YMnVSi2 (I-4m2, no. 119) by PET-OMat-S (machine-learned potential) => enthalpy of formation -0.6 eV/atom
Cu2CdGeSSe3 (Cm, no. 8) by AM05 (remark: doubtful: it includes the strain energy of another functional's geometry) => enthalpy of formation -0.3 eV/atom
NiWP2 (P63/mmc, no. 194) by PET-OMat-S (machine-learned potential) => atomic volume 14 Å3/atom
Ru2Al3 (I4/mmm, no. 139), Ni_Al defect (next to 9 Al and 5 Ru), 1 in 27 by vdW-DF-cx => DOS within ~0.4 eV of E_F 0.470 states/eV per atom
LaCuO3 (Pbcm), (010) surface, 12.6 Å film by r2SCAN => valence band maximum below the vacuum level 4.9 eV
Nb2CrRuN2 (P4mm, no. 99) by PBEsol => c33 534.0 GPa, c44 118.0 GPa, Poisson's ratio from the Hill-averaged bulk and shear moduli 0.283, longitudinal wave velocity of the polycrystalline aggregate 7.602 km s⁻¹, transverse wave speed c_T in a polycrystalline solid 4.185 km s⁻¹, Debye temperature from elastic wave velocities 618.8 K
SrPt2CuSi2 (P-3m1, no. 164), (10-10) facet, 10.8 Å film by HSE06 (remark: doubtful: it includes the strain energy of another functional's geometry) => surface energy 1.6 J/m²
Ti5AlSb2 (I4/mcm, no. 140), (1 0 1) facet, 11.5 Å film by PBEsol => work function φ 3.9 eV
CdZn4S2Se3 (R3m, no. 160) by LDA (remark: doubtful: it includes the strain energy of another functional's geometry) => enthalpy of formation -0.7 eV/atom
SnGeBi2Se5 (Cm), (010) surface, 5.8 Å film by r2SCAN => valence band maximum below the vacuum level 4.9 eV
La6RhTe2 (P-62m, no. 189) by PET-OMat-S (machine-learned potential) => K_0 44 GPa
IrRhZn4Si2 (P-6m2, no. 187), (11-20) facet, 4.0 Å film by r2SCAN+SOC (remark: doubtful: it includes the strain energy of another functional's geometry) => surface energy 1.6 J/m²
LiMoOsAl (F-43m, no. 216) by MS-PBEl => DOS within ~0.2 eV of E_F 0.114 states/eV per atom
MgPd2As (Pnma, no. 62) by MGGAC => DOS within ~0.4 eV of E_F 0.328 states/eV per atom
Ti3Ga5 (Pmmm), neutral Ga vacancy (site 4 of 4), 32-atom cell, Ga-rich by HSE06 (remark: doubtful: it includes the strain energy of another functional's geometry) => ΔE_f 2.0 eV
Sc5As4Se (I4/m, no. 87), (1 1 0) facet, 12.1 Å film by r2SCAN => average nearest-neighbor distance 2.619 Å, slab thickness between the outermost nuclei 11.22 Å, minimum distance between any two atoms 2.519 Å
Ni3AuBi8 (R-3, no. 148), (0001) facet, 3.7 Å film by r2SCAN (remark: doubtful) => DOS within ~0.2 eV of E_F 0.482 states/eV per atom
Ga4Al3In3P4Sb6 (Cm, no. 8) by optPBE-vdW (remark: doubtful: it includes the strain energy of another functional's geometry) => enthalpy of formation -0.2 eV/atom
Nb2Pd2Pt (Cmcm, no. 63) by SevenNet-0 (machine-learned potential) => enthalpy of formation -0.3 eV/atom
Au5In3 (Cmcm, no. 63), H_i× defect, 32-atom cell by r2SCAN => maximum host-atom displacement 0.802 Å
Fr4OCl2 (I4/mmm), (100) surface, 14.5 Å film by r2SCAN => valence band maximum below the vacuum level 2.1 eV
Pb2CdSnSe4 (R3m, no. 160), (11-20) facet, 4.2 Å film by HSE12 => valence band maximum below the vacuum level 5.5 eV
La2PdO2 (I4/mmm), (100) surface, 7.9 Å film by LDA (remark: doubtful: it includes the strain energy of another functional's geometry) => surface energy 0.8 J/m²
Pd5S2 (P-1, no. 2), Cu_Pd defect (10-fold site), 1 in 20 by r2SCAN => length of lattice vector a 5.451 Å, unit-cell edge length b 5.835 Å, unit-cell edge length c 7.362 Å, average distance from the dopant site to its 2 nearest neighbors 2.330 Å, per-atom volume change ΔV/V_0 -0.695 %
Cu2ZnCl4 (I-42m, no. 121), (1 0 1) facet, 4.7 Å film by r2SCAN => E_vac − E_CBM 3.2 eV
K2CdSnS4 (C2, no. 5), K_i× defect, 32-atom cell by r2SCAN => calculated widest band gap in the vicinity of the Fermi level 1.509 eV, calculated highest occupied to lowest unoccupied eigenvalue gap 0.247 eV [lab value: undoped K2CdSnS4 (monoclinic): band gap 2.2 eV]
In3Al2PSb4 (R3m, no. 160), Ge_Sb defect (site 2 of 4), 1 in 16 by HSE06 => calculated widest band gap in the vicinity of the Fermi level 0.227 eV, calculated highest occupied to lowest unoccupied eigenvalue gap 0.000 eV
Ni7Al (I4/mmm) by GAM => DOS within ~0.2 eV of E_F 1.376 states/eV per atom, spin polarization P close to the Fermi level -74.18 %, max. atomic spin moment m_s 0.597 Bohr magnetons
CaRuNiSi2 (I-4m2) by MACE-MPA-0 (machine-learned potential) (remark: without LO-TO splitting) => top zone-centre optical mode 326 cm^-1
Sr4SnO6 (R-3c, no. 167), Sb_Sn defect, 1 in 4 by PBEsol => total magnetization of the cell 0.926 Bohr magnetons, max. atomic spin moment m_s 0.164 Bohr magnetons
Au2AgAl (P4/mmm, no. 123), Al_Au× defect, 32-atom cell, from the pure elements by HSE06 (remark: doubtful: it includes the strain energy of another functional's geometry) => ΔE_f 0.3 eV
Hf2PtS3Se3 (Cm, no. 8) by r2SCAN+D3(BJ) => harmonic mean of the directional hole effective masses 0.422 m_e